DFT results

Calculations on Hf2VO6 (hafnium vanadium oxide) in #136 with r²SCAN+U (remark: the magnetic order is undecided) yield a net spin moment of 0.11 μ_B/atom.

With r²SCAN+rVV10, we obtain for ZnScInSe4 (zinc scandium indium selenide) in #140 a net spin moment of 0.00 μ_B/atom.